DFT results

When the V-Al compound V2Al (Fmmm) is calculated with r2SCAN (remark: the magnetic order is undecided), the net magnetization is 0.00 Bohr magnetons per atom.

We ran r2SCAN on Al2GeN4Zn (Pmn21) and found that its net magnetization is 0.00 Bohr magnetons per atom.

We ran r2SCAN on the Ti-Re compound TiRe2 (I4/mmm) and found that its net magnetization is 0.00 Bohr magnetons per atom.

We ran r2SCAN on Ca3MgO4 (R-3m) and found that its net magnetization is 0.00 Bohr magnetons per atom.

When the nickel palladium germanide NiPdGe (P4/nmm) is calculated with r2SCAN, the net magnetization is 0.00 Bohr magnetons per atom.

When the indium aluminum nitride In2AlN3 (Cmc21) is calculated with r2SCAN, the net magnetization is 0.00 Bohr magnetons per atom.

We ran r2SCAN+rVV10 on AgGa(SeO4)2 (C2/m) and found that its net magnetization is 0.00 Bohr magnetons per atom.

We ran r2SCAN on the strontium platinum germanide Sr2Pt2Ge (C2/c) and found that its net magnetization is 0.00 Bohr magnetons per atom.

When Sr2ZnTeO6 (P21/c) is calculated with r2SCAN, the net magnetization is 0.00 Bohr magnetons per atom.

When Pb2STe (R-3m) is calculated with r2SCAN, the net magnetization is 0.00 Bohr magnetons per atom.

We ran r2SCAN on the Mg-Rh-Pb compound Mg3Rh4Pb (R-3m) and found that its net magnetization is 0.00 Bohr magnetons per atom.

We ran r2SCAN on the Zr-Cu-Zn compound Zr6Cu7Zn16 (Fm-3m) and found that its net magnetization is 0.00 Bohr magnetons per atom.

When CoAl3O6 (R3) is calculated with r2SCAN+U, the net magnetization is 0.00 Bohr magnetons per atom.

When the V-W-Mo compound V6W3Mo (P21/m) is calculated with r2SCAN, the net magnetization is 0.14 Bohr magnetons per atom.

We ran r2SCAN on B6O18Sr7Zr (R-3) and found that its net magnetization is 0.00 Bohr magnetons per atom.

We ran r2SCAN+rVV10 on the lead cadmium chloride PbCd2Cl6 (P-31m) and found that its net magnetization is 0.00 Bohr magnetons per atom.